Computed values

Within PET-OMAD-S (machine-learned potential), KNa2Ag3SbP in R3m is found to have an elastic stiffness constant C44 of 12.54 GPa, a Poisson's ratio (Voigt–Reuss–Hill average) of 0.305, an isotropic aggregate VP of 3.130 km/s, a S-wave velocity of the polycrystalline material of 1.659 km/s and a Debye characteristic temperature from elastic data of 190.3 K.
Hf₃Si₃N₈ in No. 166 was studied in MACE-MPA-0 (machine-learned potential), where its elastic stiffness constant C44 equals 78.09 GPa, its Poisson's ratio (Voigt–Reuss–Hill average) equals 0.317, its isotropic aggregate VP equals 6.353 km/s, its S-wave velocity of the polycrystalline material equals 3.287 km/s and its Debye characteristic temperature from elastic data equals 494.3 K.
Ga₂BAs₃ in No. 156 was studied in PBEsol, where its elastic stiffness constant C44 equals 47.76 GPa, its Poisson's ratio (Voigt–Reuss–Hill average) equals 0.237, its empirical Vickers hardness estimate equals 7.931 GPa, its isotropic aggregate VP equals 5.363 km/s, its S-wave velocity of the polycrystalline material equals 3.149 km/s and its Debye characteristic temperature from elastic data equals 385.5 K.
CdZn3S2Te2 in R3m was studied in Stillinger-Weber (force field), where its elastic stiffness constant C44 equals 24.53 GPa, its Poisson's ratio (Voigt–Reuss–Hill average) equals 0.340, its isotropic aggregate VP equals 4.939 km/s, its S-wave velocity of the polycrystalline material equals 2.434 km/s and its Debye characteristic temperature from elastic data equals 278.3 K.
Nb2RuAg in P4/mmm was studied in PET-OMat-S (machine-learned potential), where its elastic stiffness constant C44 equals 105.9 GPa, its Poisson's ratio (Voigt–Reuss–Hill average) equals 0.340, its isotropic aggregate VP equals 5.286 km/s, its S-wave velocity of the polycrystalline material equals 2.600 km/s and its Debye characteristic temperature from elastic data equals 340.3 K.
Within EAM (force field), Mg₂NiAl₃ in No. 194 is found to have an elastic stiffness constant C44 of 26.77 GPa, a Poisson's ratio (Voigt–Reuss–Hill average) of 0.358, an isotropic aggregate VP of 6.300 km/s, a S-wave velocity of the polycrystalline material of 2.965 km/s and a Debye characteristic temperature from elastic data of 383.2 K.
PbB₂S₄ in No. 97 was studied in PBEsol, where its elastic stiffness constant C44 equals 25.23 GPa, its maximum phonon frequency at Γ (simulation cell) equals 779.0 cm-1, its Poisson's ratio (Voigt–Reuss–Hill average) equals 0.273, its isotropic aggregate VP equals 4.456 km/s, its S-wave velocity of the polycrystalline material equals 2.491 km/s and its Debye characteristic temperature from elastic data equals 311.0 K.
Within PBEsol, Li2HgPbTe4 in I-42m is found to have an elastic stiffness constant C44 of 5.72 GPa, a maximum phonon frequency at Γ (simulation cell) of 355.5 cm-1, a Poisson's ratio (Voigt–Reuss–Hill average) of 0.382, an isotropic aggregate VP of 2.441 km/s, a S-wave velocity of the polycrystalline material of 1.069 km/s and a Debye characteristic temperature from elastic data of 112.5 K.
Zr2VZn in P4/mmm was studied in MACE-MPA-0 (machine-learned potential), where its elastic stiffness constant C44 equals 38.65 GPa and its Poisson's ratio (Voigt–Reuss–Hill average) equals 0.326.
ordered Ga₁.₅Al₁.₅PBi₂ in No. 156 was studied in PET-MAD-S 1.6 (machine-learned potential), where its elastic stiffness constant C44 equals 23.39 GPa, its Poisson's ratio (Voigt–Reuss–Hill average) equals 0.270, its isotropic aggregate VP equals 3.849 km/s, its S-wave velocity of the polycrystalline material equals 2.159 km/s and its Debye characteristic temperature from elastic data equals 235.5 K.
KNaCdSnS4 in I-4 was studied in PET-MAD-S 1.6 (machine-learned potential), where its elastic stiffness constant C44 equals 13.56 GPa, its maximum phonon frequency at Γ (simulation cell) equals 348.8 cm-1, its Poisson's ratio (Voigt–Reuss–Hill average) equals 0.317, its isotropic aggregate VP equals 3.642 km/s, its S-wave velocity of the polycrystalline material equals 1.886 km/s and its Debye characteristic temperature from elastic data equals 210.2 K.
Within SevenNet-0 (machine-learned potential), Sc₂Pt₄Cu₂B in No. 139 (remark: doubtful: the cell is unstable against strain in DFT) is found to have an elastic stiffness constant C44 of 10.72 GPa, a Poisson's ratio (Voigt–Reuss–Hill average) of 0.437, an isotropic aggregate VP of 3.965 km/s, a S-wave velocity of the polycrystalline material of 1.329 km/s and a Debye characteristic temperature from elastic data of 183.7 K.
Within SevenNet-0 (machine-learned potential), SrNi in No. 194 is found to have an elastic stiffness constant C44 of 15.52 GPa, a Poisson's ratio (Voigt–Reuss–Hill average) of 0.343, an isotropic aggregate VP of 3.541 km/s, a S-wave velocity of the polycrystalline material of 1.730 km/s and a Debye characteristic temperature from elastic data of 198.0 K.
Within PET-OMAD-S (machine-learned potential), Au₂In₃Sb in No. 160 is found to have an elastic stiffness constant C44 of 8.07 GPa, a Poisson's ratio (Voigt–Reuss–Hill average) of 0.451, an isotropic aggregate VP of 2.845 km/s, a S-wave velocity of the polycrystalline material of 0.853 km/s and a Debye characteristic temperature from elastic data of 100.4 K.
Cd2STe in P3m1 was studied in PET-OMAD-S (machine-learned potential), where its elastic stiffness constant C44 equals 8.65 GPa, its Poisson's ratio (Voigt–Reuss–Hill average) equals 0.384, its isotropic aggregate VP equals 3.407 km/s, its S-wave velocity of the polycrystalline material equals 1.480 km/s and its Debye characteristic temperature from elastic data equals 161.5 K.
Within MACE-MPA-0 (machine-learned potential), ordered InP₀.₂Sb₀.₈ in No. 160 is found to have an elastic stiffness constant C44 of 15.08 GPa, a Poisson's ratio (Voigt–Reuss–Hill average) of 0.320, an empirical Vickers hardness estimate of 2.687 GPa, an isotropic aggregate VP of 3.554 km/s, a S-wave velocity of the polycrystalline material of 1.827 km/s and a Debye characteristic temperature from elastic data of 188.0 K.
Within PET-OMAD-S (machine-learned potential), ordered Hf₀.₅Ti₀.₅C in No. 123 is found to have an elastic stiffness constant C44 of 131.4 GPa, a Poisson's ratio (Voigt–Reuss–Hill average) of 0.235, an isotropic aggregate VP of 7.041 km/s, a S-wave velocity of the polycrystalline material of 4.144 km/s and a Debye characteristic temperature from elastic data of 611.6 K.
Within SevenNet-l3i5 (machine-learned potential), In5Al2As4P3 in R3m is found to have an elastic stiffness constant C44 of 24.41 GPa, a Poisson's ratio (Voigt–Reuss–Hill average) of 0.284, an empirical Vickers hardness estimate of 4.344 GPa, an isotropic aggregate VP of 4.567 km/s, a S-wave velocity of the polycrystalline material of 2.507 km/s and a Debye characteristic temperature from elastic data of 279.3 K.
ordered In₀.₈Al₀.₂Sb in No. 160 was studied in PET-OMat-S (machine-learned potential), where its elastic stiffness constant C44 equals 15.90 GPa, its Poisson's ratio (Voigt–Reuss–Hill average) equals 0.309, its empirical Vickers hardness estimate equals 2.704 GPa, its isotropic aggregate VP equals 3.545 km/s, its S-wave velocity of the polycrystalline material equals 1.862 km/s and its Debye characteristic temperature from elastic data equals 189.2 K.
Within Stillinger-Weber (force field), ordered ZnS₀.₇₅Se₀.₁₂₅Te₀.₁₂₅ in No. 160 is found to have an elastic stiffness constant C44 of 25.23 GPa, a Poisson's ratio (Voigt–Reuss–Hill average) of 0.351, an isotropic aggregate VP of 5.673 km/s, a S-wave velocity of the polycrystalline material of 2.718 km/s and a Debye characteristic temperature from elastic data of 327.4 K.
NaInS₂ in No. 122 was studied in PET-OMAD-S (machine-learned potential), where its elastic stiffness constant C44 equals 14.39 GPa, its Poisson's ratio (Voigt–Reuss–Hill average) equals 0.373, its isotropic aggregate VP equals 3.426 km/s, its S-wave velocity of the polycrystalline material equals 1.540 km/s and its Debye characteristic temperature from elastic data equals 173.8 K.
Within MACE-MPA-0 (machine-learned potential), BaNiBiO6 in P312 is found to have an elastic stiffness constant C44 of 29.80 GPa, a Poisson's ratio (Voigt–Reuss–Hill average) of 0.331, an isotropic aggregate VP of 4.532 km/s, a S-wave velocity of the polycrystalline material of 2.279 km/s and a Debye characteristic temperature from elastic data of 304.6 K.
Within PET-OMat-S (machine-learned potential), ordered LaMg₀.₅Cd₀.₅ in No. 123 is found to have an elastic stiffness constant C44 of 31.09 GPa and a Poisson's ratio (Voigt–Reuss–Hill average) of 0.328.
RbCdP in No. 129 was studied in PET-OMat-S+D3(BJ) (machine-learned potential), where its elastic stiffness constant C44 equals 12.00 GPa, its Poisson's ratio (Voigt–Reuss–Hill average) equals 0.255, its isotropic aggregate VP equals 3.320 km/s, its S-wave velocity of the polycrystalline material equals 1.904 km/s and its Debye characteristic temperature from elastic data equals 210.5 K.
Ba₂Ca₂As₂O in No. 139 was studied in PET-OMAD-S (machine-learned potential), where its elastic stiffness constant C44 equals 19.69 GPa, its Poisson's ratio (Voigt–Reuss–Hill average) equals 0.239, its isotropic aggregate VP equals 4.240 km/s, its S-wave velocity of the polycrystalline material equals 2.482 km/s and its Debye characteristic temperature from elastic data equals 276.1 K.
Within PET-OMat-S (machine-learned potential), Cd₅ZnSTe₅ in No. 156 is found to have an elastic stiffness constant C44 of 12.42 GPa, a Poisson's ratio (Voigt–Reuss–Hill average) of 0.330, an isotropic aggregate VP of 3.231 km/s, a S-wave velocity of the polycrystalline material of 1.628 km/s and a Debye characteristic temperature from elastic data of 168.7 K.
SrBeSbH in No. 156 was studied in PET-OMAD-S (machine-learned potential), where its elastic stiffness constant C44 equals 39.70 GPa, its Poisson's ratio (Voigt–Reuss–Hill average) equals 0.200, its isotropic aggregate VP equals 4.489 km/s, its S-wave velocity of the polycrystalline material equals 2.749 km/s and its Debye characteristic temperature from elastic data equals 342.3 K.
Within GFN1-xTB (tight binding), ordered AlP₀.₂₅As₀.₅Sb₀.₂₅ in No. 111 is found to have an elastic stiffness constant C44 of 33.49 GPa, a Poisson's ratio (Voigt–Reuss–Hill average) of 0.355, an empirical Vickers hardness estimate of 3.431 GPa, an isotropic aggregate VP of 5.147 km/s, a S-wave velocity of the polycrystalline material of 2.442 km/s and a Debye characteristic temperature from elastic data of 290.3 K.
AlGa3S4F4 in P3m1 was studied in PET-MAD-S 1.6+D3(BJ) (machine-learned potential), where its elastic stiffness constant C44 equals 14.39 GPa, its maximum phonon frequency at Γ (simulation cell) equals 819.7 cm-1, its ΔE_mix vs. P3m1 GaSF and P3m1 AlSF equals -0.781 meV atom⁻¹ and its Poisson's ratio (Voigt–Reuss–Hill average) equals 0.261.
Within SevenNet-0 (machine-learned potential), La₂AsTe in No. 160 is found to have an elastic stiffness constant C44 of 27.83 GPa, a Poisson's ratio (Voigt–Reuss–Hill average) of 0.316, an isotropic aggregate VP of 3.575 km/s, a S-wave velocity of the polycrystalline material of 1.853 km/s and a Debye characteristic temperature from elastic data of 193.5 K.
HfCuZn₂ in No. 216 was studied in PBEsol, where its elastic stiffness constant C44 equals 63.67 GPa, its orientationally averaged unscreened plasma frequency equals 5.622 eV, its direction-averaged ρλ equals 11.60 10⁻¹⁶ Ω m², its Poisson's ratio (Voigt–Reuss–Hill average) equals 0.357, its isotropic aggregate VP equals 4.208 km/s and its S-wave velocity of the polycrystalline material equals 1.984 km/s.
Within EAM (force field), Pd3AgCu2 in P-3m1 is found to have an elastic stiffness constant C44 of 35.30 GPa, a Poisson's ratio (Voigt–Reuss–Hill average) of 0.377, an isotropic aggregate VP of 4.428 km/s, a S-wave velocity of the polycrystalline material of 1.966 km/s and a Debye characteristic temperature from elastic data of 272.0 K.